Calculated properties

According to SevenNet-l3i5 (machine-learned potential), Nb3CN2 in P-6m2 has an elastic modulus C44 of 134.1 GPa. According to GGA-PBEsol, In4AlAs5 in R3m has an elastic modulus C44 of 24.82 GPa. According to MEAM (force field), MnFe2 in P-3m1 has an elastic modulus C44 of 68.32 GPa, a Voigt-Reuss-Hill Poisson ratio ν_VRH of 0.283, a polycrystalline longitudinal elastic wave velocity v_l of 5.778 km s⁻¹, a polycrystalline transverse sound velocity of 3.180 km s⁻¹ and a θ_D from the mean sound velocity of 462.6 K. According to SevenNet-0 (machine-learned potential), Fe2Co3Ni3 in P4mm has an elastic modulus C44 of 72.69 GPa and a Voigt-Reuss-Hill Poisson ratio ν_VRH of 0.369. At the MACE-MPA-0+D3(BJ) (machine-learned potential) level, Sb2STe2 in R3m shows an elastic modulus C44 of 28.50 GPa. At the PET-OMAD-S (machine-learned potential) level, Au2CuSn3 in R-3c shows an elastic modulus C44 of 28.21 GPa. According to EAM (force field), AgCuAl2 in R3m has an elastic modulus C44 of 32.31 GPa, a Voigt-Reuss-Hill Poisson ratio ν_VRH of 0.355, a polycrystalline longitudinal elastic wave velocity v_l of 5.127 km s⁻¹, a polycrystalline transverse sound velocity of 2.431 km s⁻¹ and a θ_D from the mean sound velocity of 325.4 K. At the PET-OMat-S (machine-learned potential) level, MnZnS2 in P4/mmm shows an elastic modulus C44 of 39.21 GPa, a Voigt-Reuss-Hill Poisson ratio ν_VRH of 0.262, a polycrystalline longitudinal elastic wave velocity v_l of 5.222 km s⁻¹, a polycrystalline transverse sound velocity of 2.967 km s⁻¹ and a θ_D from the mean sound velocity of 382.0 K. According to MACE-MPA-0+D3(BJ) (machine-learned potential), Sc3InGa2Al2O12 in R3 has an elastic modulus C44 of 84.95 GPa, a highest Γ-point phonon frequency of the simulation cell of 699.7 1/cm, a ΔH_mix relative to In2GaAlO6 (R3) and Sc2GaAlO6 (R3) of 4.890 meV atom⁻¹, a Voigt-Reuss-Hill Poisson ratio ν_VRH of 0.285, a polycrystalline longitudinal elastic wave velocity v_l of 7.619 km s⁻¹ and a polycrystalline transverse sound velocity of 4.176 km s⁻¹. At the PET-OMAD-S (machine-learned potential) level, Mg4Sn3SiN8 in R3m shows an elastic modulus C44 of 51.05 GPa, a highest Γ-point phonon frequency of the simulation cell of 851.8 1/cm, a ΔH_mix relative to MgSnN2 (R3m) and MgSiN2 (R3m) of 13.92 meV atom⁻¹, a Voigt-Reuss-Hill Poisson ratio ν_VRH of 0.289, a polycrystalline longitudinal elastic wave velocity v_l of 6.742 km s⁻¹ and a polycrystalline transverse sound velocity of 3.672 km s⁻¹. At the MACE-MPA-0+D3(BJ) (machine-learned potential) level, In2Ga2TeS3 in R3m (remark: doubtful: the cell is unstable against strain in DFT) shows an elastic modulus C44 of 13.83 GPa and a Voigt-Reuss-Hill Poisson ratio ν_VRH of 0.247. At the PET-OMAD-S (machine-learned potential) level, Ga2AlPAs2 in P3m1 shows an elastic modulus C44 of 33.07 GPa.